Calculated properties

Within r²SCAN, at 0 K, by one route, orthorhombic KNbWO₆ (space group #46) is found to have a spontaneous polarization of 52.1 μC/cm2. Within r²SCAN, at 0 K, by one route, MgZn4Se5 (space group P3m1) is found to have a spontaneous polarization of 56.7 μC/cm2. Within r²SCAN+rVV10, at 0 K, by one route, Y3GaO6 (space group Cmc21) is found to have a spontaneous polarization of 32.8 μC/cm2. Within r²SCAN, at 0 K, by one route, orthorhombic CdBeS₂ (space group #33) is found to have a spontaneous polarization of 64.5 μC/cm2. orthorhombic Ba₅Ga₆O₁₄ (space group #36) was studied in r²SCAN+rVV10, at 0 K, by one route, where its spontaneous polarization equals 1.1 μC/cm2. monoclinic NaCaYWO₆ (space group #4) was studied in r²SCAN, at 0 K, by one route, where its spontaneous polarization equals 22.8 μC/cm2. Within r²SCAN+rVV10, at 0 K, by one route, monoclinic Li₂SnSe₃ (space group #9) is found to have a spontaneous polarization of 48.0 μC/cm2.